First-principles data

## adsorbed Si(CH3)2 on Ru(0001)
rev-vdW-DF2 results
net atoms-in-molecules (AIM) charge of the adsorbate: 0.37 e
work function shift on adsorption at 1 adsorbate per 1.02 nm²: -0.61 eV
highest harmonic vibrational frequency of the adsorbate: 3029 1/cm

## adsorbed P2 on Mo(110)
rev-vdW-DF2 results
remark: some starts fell apart, so it may be short-lived
net atoms-in-molecules (AIM) charge of the adsorbate: -0.95 e
work function shift on adsorption at 1 adsorbate per 1.12 nm²: 0.16 eV
highest harmonic vibrational frequency of the adsorbate: 345 1/cm